formula; symmetry; case; functional; remark; E_vac − E_VBM [eV]
tetragonal lithia (Li2O); P4_2/mnm, No. 136; (101) slab, film 10.0 angstroms in thickness; optB88-vdW; -; 4.04
orthorhombic K3NbSe2Te2; Fmm2, No. 42; (110) slab, film 20.2 angstroms in thickness; optPBE-vdW; -; 5.30
rhombohedral zirconium dibromide (ZrBr2); R-3, No. 148; (10-11) slab, film 14.5 angstroms in thickness; HSEsol+SOC; -; 5.02
Cs2RbScF6; -; (110)-cut slab, thickness ≈ 13 Å, indices referred to the ordered cell, Cl substituted for the outermost F; DFT-r2SCAN; -; 6.07
trigonal ULa2O6; P-3m1, No. 164; (11-20) slab, film 7.8 angstroms in thickness; DFT-PBEsol; -; 4.81
trigonal Cd2SnS2Se; P3m1, No. 156; (11-20) slab, film 9.9 angstroms in thickness; DFT-r2SCAN; -; 4.78
monoclinic CuBiO2; C2/m, No. 12; (010) slab, film 9.0 angstroms in thickness; AM05; -; 4.24
tetragonal Cd2Zn3Se5; I-4m2, No. 119; (100) slab, film 8.2 angstroms in thickness; DFT-PBEsol; -; 5.62
monoclinic SrGeN2; P2_1/c, No. 14; (001) slab, film 7.9 angstroms in thickness; optB88-vdW; -; 3.46
rhombohedral HgZn3S3Se; R3m, No. 160; (11-20) slab, film 7.8 angstroms in thickness; DFT-r2SCAN; -; 6.12
monoclinic BaO4; C2/c, No. 15; (100) slab, film 4.9 angstroms in thickness; HSE12s; doubtful: this k-mesh is coarse for a metal; 5.18
rhombohedral InAl4P4As; R3m, No. 160; (11-20) slab, film 5.9 angstroms in thickness; LAK; -; 5.74